Calculated properties

r²SCAN run on CoW (No. 51), +1.5% biaxial strain parallel to (001) finished: lattice constant a = 4.327 Å, lattice constant b = 2.681 Å, lattice constant c = 4.502 Å, density = 15.44 g/cm³, mean distance to the nearest neighbour = 2.566 Å, shortest distance from W to its first shell of neighbours = 2.566 Å
r²SCAN run on CsRb3Sr2Ca2As4 (Fmm2), at 1.5 GPa finished: lattice constant a = 10.39 Å, lattice constant b = 10.39 Å, lattice constant c = 15.81 Å, density = 3.674 g/cm³, mean distance to the nearest neighbour = 3.139 Å, shortest distance from Rb to its first shell of neighbours = 3.400 Å
r²SCAN+D3(BJ) run on AsCoO₄ (No. 12), +2.4% biaxial strain parallel to (100) finished: lattice constant a = 10.14 Å, lattice constant b = 2.892 Å, lattice constant c = 4.955 Å, density = 5.154 g/cm³, mean distance to the nearest neighbour = 1.870 Å, shortest distance from As to its first shell of neighbours = 1.825 Å
r²SCAN run on ClO₆PtRb (No. 149), under uniaxial strain of +1% in the [0001] direction finished: lattice constant a = 4.893 Å, lattice constant c = 6.411 Å, density = 5.147 g/cm³, mean distance to the nearest neighbour = 1.870 Å, shortest distance from Pt to its first shell of neighbours = 1.985 Å, longest distance from Pt to its first shell of neighbours = 1.985 Å
r²SCAN run on PbSe₂Sn (No. 123) finished: lattice constant a = 4.317 Å, lattice constant c = 6.100 Å, density = 7.068 g/cm³, mean distance to the nearest neighbour = 3.050 Å, shortest distance from Pb to its first shell of neighbours = 3.050 Å, longest distance from Pb to its first shell of neighbours = 3.053 Å
HSE06+D3 run on PtS₆Zr₂ (No. 164), under uniaxial strain of +3% in the [11̄00] direction finished: lattice constant a = 3.684 Å, lattice constant c = 17.09 Å, density = 4.796 g/cm³, mean distance to the nearest neighbour = 2.494 Å, shortest distance from Pt to its first shell of neighbours = 2.392 Å, longest distance from Pt to its first shell of neighbours = 2.416 Å
r²SCAN run on AgGaPt₂ (No. 123) finished: lattice constant a = 2.892 Å, lattice constant c = 7.358 Å, density = 15.31 g/cm³, mean distance to the nearest neighbour = 2.676 Å, mean distance from Pt to its 13 nearest neighbours = 2.834 Å
HSE06 run on FrScTe₂ (No. 194) finished: lattice constant a = 4.358 Å, lattice constant c = 17.88 Å, density = 5.907 g/cm³, mean distance to the nearest neighbour = 3.187 Å
r²SCAN run on B5P3Sb2 (R3m) finished: lattice constant a = 3.422 Å, lattice constant c = 41.97 Å, density = 4.571 g/cm³, mean distance to the nearest neighbour = 2.025 Å, shortest distance from Sb to its first shell of neighbours = 2.155 Å, longest distance from Sb to its first shell of neighbours = 2.294 Å
r²SCAN run on hexagonal hafnium diboride finished: lattice constant a = 3.136 Å, lattice constant c = 3.481 Å, density = 11.21 g/cm³, mean distance to the nearest neighbour = 2.044 Å, shortest distance from Hf to its first shell of neighbours = 2.511 Å, longest distance from Hf to its first shell of neighbours = 2.511 Å [lab value: a = 3.141, c = 3.47 Å (ZrB2 type, hexagonal, X-ray diffraction), density 11.2 g/cm³ (ceramic, bulk density)]
r²SCAN run on SrZn3Al (I4mm) finished: lattice constant a = 4.397 Å, lattice constant c = 10.61 Å, density = 5.033 g/cm³, mean distance to the nearest neighbour = 2.735 Å
r²SCAN run on N₂Te (No. 227) (remark: doubtful) finished: lattice constant a = 8.536 Å